According to rev-vdW-DF2 on r²SCAN+rVV10 geometries, the reaction Si-CH3 + H2 → Si-H + CH4 of one molecule with one Si-CH3 bond in hydrogenated amorphous silicon carbide (a-SiC:H, 42 at.% H, Si40C44H60 cell) (at one 1.88 Å bond picked for a low transition state and for a low product, with the attacked Si bonded to 2 C and 2 Si, and the leaving C to 3 H and 1 Si at angles of 108°, 109° and 114° to the bond) (remark: the same calculation in r2SCAN+rVV10 missed its lab check on reaction energies; the glass is a bond-switching model) has an E(reacted glass) + E(gas-phase by-product) − E(pristine glass) − E(gas-phase reactant) of -0.51 eV. At the RPBE//r²SCAN+rVV10 level, the etch step *PtF4 + *F → PtF5(g) (the Pt is an adatom, and takes F from the terrace) on Pt(111) with 0.9 F per nm² on its terrace (1.07 nm² cell) (remark: not checked against measurements; its electronic state is in doubt; the initial surface has a lower form) shows a ΔE_r for forming the adsorbed products, before they desorb of -0.07 eV. According to r²SCAN+rVV10//rev-vdW-DF2, the surface reaction MoO(NH)(OH)Cl(ads) → MoO(OH)Cl(ads) + NH(ads) on Mo/N-terminated β-Mo2N(001) (remark: this method puts whole depositions too far uphill) has an energy change of the surface reaction, each species adsorbed on its own of 0.36 eV. At the rev-vdW-DF2 level, HCHO* dissociation to HCO* and H* on Ir(111) with 1.9 preadsorbed methylcyclopentadienyl groups per nm² (periodic surface cell of 1.61 square nanometres) (remark: not checked against measurements) shows an energy change of the surface reaction, each species adsorbed on its own of -0.55 eV. According to r²SCAN+rVV10//rev-vdW-DF2, the reaction RhO(Cp)* → Rh(Cp)* + O* on Rh(211) (remark: this method puts whole depositions too far uphill; a bond is so stretched that an adsorbate may be little more than its pieces; the slab's lower magnetic state isn't used) has an energy change of the surface reaction, each species adsorbed on its own of 0.04 eV. At the rev-vdW-DF2//r²SCAN+rVV10 level, the reaction Hf(NMe2)4 → Hf(NMe2)3* + NMe2* (Hf(NMe2)4 = tetrakis(dimethylamido)hafnium) at a full inhibitor layer of ethanol (bound by EtOH → C2H5O* + ½ H2; 4.7 per nm²), less one molecule per cell, on bare Cu(111) (1.48 nm² cell) (remark: not checked against measurements; a product has no bond to the surface, and might desorb; includes a rearrangement of the surface; the inhibitors move aside, over an unknown barrier) shows an adsorbed-product state energy with respect to the isolated reactants of -0.96 eV. At the optB88-vdW//r²SCAN+rVV10 level, the reaction C4H9S* + H2O → BuSH + OH* at a full inhibitor layer of butanethiol (bound by BuSH → C4H9S* + ½ H2; 5.9 per nm²) on clean Mo(110) (1.54 nm² periodic slab model) (remark: r2SCAN+rVV10 missed its lab check on layers' densities and losses) shows an adsorbed-product state energy with respect to the isolated reactants of 0.27 eV, a reaction energy between isolated reactants and isolated products of 1.65 eV and a desorption energy E_des of the gas-phase product of 1.38 eV. At the ωB97M-V//r²SCAN+rVV10 level, the reaction [I]* + Hf(NMe2)4 → NMe2* + [I]Hf(NMe2)3 (Hf(NMe2)4 = tetrakis(dimethylamido)hafnium) at a full inhibitor layer of iodoethane (bound by EtI → C2H5* + I*; 1.7 per nm²), less one molecule per cell, on amorphous HfO2 with 6.7 OH per nm² (1.19 nm² cell) (remark: not checked against measurements; in the adsorbed product the ligand only bridges to the surface; one patch of a glass that a learned potential made; other bonds change too) shows an adsorbed-product state energy with respect to the isolated reactants of -2.22 eV. At the HSE06-D3(BJ)//r²SCAN+rVV10 level, the reaction Ge-H* + PCl3 → Ge-Cl* + PHCl2 on H-terminated Si0.5Ge0.5(100)-(2×1) (one H per dimer atom) (1.22 nm² periodic slab model) (remark: not checked against measurements; one random arrangement of the alloy) shows an adsorbed-product state energy with respect to the isolated reactants of -0.89 eV, a reaction energy between isolated reactants and isolated products of -0.50 eV and a desorption energy E_des of the gas-phase product of 0.38 eV. According to rev-vdW-DF2, the reaction Ir(Cp)* → Ir(cyclo[CCHCHCHCH])* + H* on Al/Ir-terminated IrAl(110) (remark: this method puts whole depositions too far uphill) has an energy change of the surface reaction, each species adsorbed on its own of 0.19 eV. At the r²SCAN+rVV10 level, the reaction BuSH → C4H9S* + H* (by C-H scission; BuSH = butanethiol) on bare TiC(100) (1.21 nm² cell) (remark: not checked against measurements) shows an adsorbed-product state energy with respect to the isolated reactants of 0.04 eV. At the optB88-vdW//rev-vdW-DF2 level, CH3CH2CH2_ads → CH3CHCH2_ads + H_ads on aluminum-terminated theta-phase CuAl2(001) (remark: not checked against measurements) shows an energy change of the surface reaction, each species adsorbed on its own of 0.17 eV. At the optB88-vdW//rev-vdW-DF2 level, the reaction (Cp)* → cyclo[CCHCHCHCH]* + H* on Al/Co-terminated CoAl(110) (remark: not checked against measurements) shows an energy change of the surface reaction, each species adsorbed on its own of 0.15 eV. At the r²SCAN+rVV10//rev-vdW-DF2 level, the reaction SiH2Br* → SiHBr* + H* on W(110) (remark: not checked against measurements) shows an energy change of the surface reaction, each species adsorbed on its own of -0.50 eV. At the ωB97M-V//r²SCAN+rVV10 with a CCSD(T) cluster correction level, the reaction SiH3* + H* → SiH2* + H2(g) (elimination from an adsorbed fragment; the group's H leaves with the other site's H, and its Si atom bonds to that site) at an atom of a step's edge and a top atom bonded to it (Si-SiH3 and C-H) on stepped 4H-SiC(000-1) surface with bilayer steps, H-terminated except at the reaction site (2.62 nm² simulation cell) (remark: not checked against measurements) shows a reaction energy to the separated products of 2.18 eV, a reaction energy, final state = products on the surface before desorption of 2.12 eV and a desorption energy E_des (gaseous product) of 0.06 eV. According to ωB97M-V//r²SCAN+rVV10, the reaction Mo(CO)6 → Mo(CO)5* + CO at a full inhibitor layer of benzotriazole (bound by benzotriazole + NH2* → C6H4N3* + NH3; 3.4 per nm²) on amorphous Si3N4 with 4.3 NH2 and 4.3 NH per nm² (1.16 nm² cell) (remark: not checked against measurements; its edge-sharing tetrahedra may be unusually reactive; one patch of a glass that a learned potential made; the slab has a lower form) has an adsorbed-product state energy with respect to the isolated reactants of 0.84 eV and a reaction energy between isolated reactants and isolated products of 0.95 eV. At the RPBE//r²SCAN+rVV10 level, the reaction OH* + CF3COOH → O2CCF3* + H2O (surface group's replacement) on hydroxylated m-ZrO2(-111) with 4.5 bridging OH groups per nm² (1.33 nm² simulation cell) (remark: not checked against measurements) shows a reaction energy ΔE, separated reactants → separated products, at the most favorable site found of -0.86 eV. At the HSE06-D3(BJ)//r²SCAN+rVV10 level, the reaction C3H9Si* + H2O → C3H10OSi + H* at a full inhibitor layer of (dimethylamino)trimethylsilane (bound by SiMe3(NMe2) + H* → SiC3H9* + C2H7N; 3.9 per nm²) on amorphous Ta2O5 with 4.7 OH per nm² (1.27 nm² cell) (remark: r2SCAN+rVV10 missed its lab check on layers' densities and losses; one patch of a glass that a learned potential made; the slab has a lower form) shows an adsorbed-product state energy with respect to the isolated reactants of -0.26 eV, a reaction energy between isolated reactants and isolated products of 0.77 eV and a desorption energy E_des of the gas-phase product of 1.03 eV. At the optB88-vdW//rev-vdW-DF2 level, SiI3CH3* dissociation to CH3* and SiI3* on the silicon-terminated (021) surface of C49-phase TiSi2 (a < c < b setting) (remark: not checked against measurements; the surface itself rearranges; an adsorbate has partly split) shows an energy change of the surface reaction, each species adsorbed on its own of -1.00 eV. According to optB88-vdW//rev-vdW-DF2, the transfer of SiCl2 from adsorbed cyclo[C(CH2CH3)(SiCl2)CHCHCHCH] to the (Ni,Si)-terminated (111) face of NiSi to leave an adsorbed EtCp ligand (remark: not checked against measurements) has an energy change of the surface reaction, each species adsorbed on its own of -0.57 eV. According to rev-vdW-DF2, the reaction TaH3(Cp)* → TaH2(Cp)* + H* on N-terminated ε-TaN(10-11) (remark: this method puts whole depositions too far uphill) has an energy change of the surface reaction, each species adsorbed on its own of -0.50 eV. According to rev-vdW-DF2//r²SCAN+rVV10, the reaction Hf(NMe2)4 → Hf(NMe2)3* + NMe2* (Hf(NMe2)4 = tetrakis(dimethylamido)hafnium) at a full inhibitor layer of aniline (bound by aniline + OH* → C6H6N* + H2O; 4.2 per nm²), less one molecule per cell, on Cu2O(100) with 5.6 bridging OH per 100 Å² (model for the native oxide on copper) (1.43 nm² periodic slab model) (remark: not checked against measurements; a product has no bond to the surface, and might desorb; a surface atom is drawn up, over an unknown barrier) has an adsorbed-product state energy with respect to the isolated reactants of -0.27 eV. At the RPBE//rev-vdW-DF2 level, the decomposition of the RuH adsorbate to Ru and H adatoms on aluminum-terminated RuAl(100) (remark: this method puts whole depositions too far uphill) shows an energy change of the surface reaction, each species adsorbed on its own of 0.16 eV. At the rev-vdW-DF2 level, *CH3CH2OH → *CH3CHOH + *H over Co(0001) (remark: not checked against measurements) shows an energy change of the surface reaction, each species adsorbed on its own of 0.10 eV.